compound, space group, method, formation energy from the elements [eV/atom]
SnNbS2, #166, r2SCAN+rVV10, -0.9